an optimally tuned hybrid (PBE-based) predicts that bismuth scandium sulfide (BiScS3) (space group Pnma, orthorhombic) has a tuned short-range Fock exchange fraction α of 21.1 % and a position variance ⟨r²⟩ − ⟨r⟩² of the tuning Wannier function of 3.15 Å². an optimally tuned hybrid (PBE-based) predicts that Zn4B6O13 (space group I-43m, cubic) has a tuned short-range Fock exchange fraction α of 34.2 % and a position variance ⟨r²⟩ − ⟨r⟩² of the tuning Wannier function of 0.79 Å². an optimally tuned hybrid (PBE-based) predicts that Bi3S4Cl (space group P21/m) has a tuned short-range Fock exchange fraction α of 22.6 % and a position variance ⟨r²⟩ − ⟨r⟩² of the tuning Wannier function of 3.20 Å². an optimally tuned hybrid (PBE-based) predicts that Na4GaAlTa2O10 (space group Pmc21, orthorhombic) has a tuned short-range Fock exchange fraction α of 31.5 %. an optimally tuned hybrid (PBE-based) gives AgGa2AsP4 (space group I-42m, tetragonal) a tuned short-range Fock exchange fraction α of 18.7 % and a position variance ⟨r²⟩ − ⟨r⟩² of the tuning Wannier function of 2.32 Å². an optimally tuned hybrid (PBE-based) gives Bi2OS2 (space group P4/nmm) a tuned short-range Fock exchange fraction α of 22.9 % and a position variance ⟨r²⟩ − ⟨r⟩² of the tuning Wannier function of 2.80 Å². an optimally tuned hybrid (PBE-based) gives indium aluminum fluoride (InAlF4) (space group Pnma, orthorhombic) a tuned short-range Fock exchange fraction α of 49.5 % and a position variance ⟨r²⟩ − ⟨r⟩² of the tuning Wannier function of 4.58 Å². an optimally tuned hybrid (PBE-based) gives CdZn3(CN2)4 (space group C222) a tuned short-range Fock exchange fraction α of 30.3 % and a position variance ⟨r²⟩ − ⟨r⟩² of the tuning Wannier function of 1.17 Å². an optimally tuned hybrid (PBE-based) predicts that AgCuSb2Se4 (space group P21/m, monoclinic) has a tuned short-range Fock exchange fraction α of 25.0 % and a position variance ⟨r²⟩ − ⟨r⟩² of the tuning Wannier function of 3.53 Å². an optimally tuned hybrid (PBE-based) predicts that copper gold titanium sulfide (Cu2Au2TiS4) (space group P42/mcm, tetragonal) has a tuned short-range Fock exchange fraction α of 24.3 % and a position variance ⟨r²⟩ − ⟨r⟩² of the tuning Wannier function of 2.12 Å². an optimally tuned hybrid (PBE-based) predicts that zinc-blende BeSe (space group F-43m, cubic) has a tuned short-range Fock exchange fraction α of 37.3 % and a position variance ⟨r²⟩ − ⟨r⟩² of the tuning Wannier function of 2.15 Å². an optimally tuned hybrid (PBE-based) predicts that Zn2GeSe4 (space group I-42m, tetragonal) has a tuned short-range Fock exchange fraction α of 31.2 % and a position variance ⟨r²⟩ − ⟨r⟩² of the tuning Wannier function of 2.91 Å².